Within r²SCAN+rVV10, a Si atom (in C2H6ClSi; bonded to 2 C and Cl, and to Si of the surface) of reacted SiMe2Cl2 (split into C2H6ClSi (on Si and Ti) and Cl (on Ti)) on bare, unpassivated (001) surface of the C54 polymorph of TiSi<sub>2</sub> (adsorbed at a surface density of 0.64 × 10¹⁴ per cm²) (remark: the thin slab distorts; the surface is metastable, as it has a lower form; other products may be lower) is found to have a smallest bond length d(Si–C) of 1.86 angstrom, a maximum bond distance r<sub>max</sub>(Si–C) of 1.87 angstrom, a r(Si-Cl) of 2.19 angstrom, a Si–Si bond distance to the substrate surface of 2.33 angstrom and a z − z(top heavy atom of the adsorbate-free surface) of 2.4 angstrom.
A Si atom (in C3H9Si; bonded to 3 C, and to O of the surface) of reacted SiMe3Cl (split into C3H10OSi (with OH from the slab, with no bond to the surface) and Cl (on Ga)) on GaN(10-10), with one OH on each top Ga and one H on each top N (coverage 1.01 per nm²) was studied in r²SCAN+rVV10 (remark: other products may be lower), where its smallest bond length d(Si–C) equals 1.86 angstrom, its maximum bond distance r<sub>max</sub>(Si–C) equals 1.87 angstrom, its Si(adsorbate)-O(surface) bond distance equals 1.67 angstrom and its z − z(top heavy atom of the adsorbate-free surface) equals 2.4 angstrom.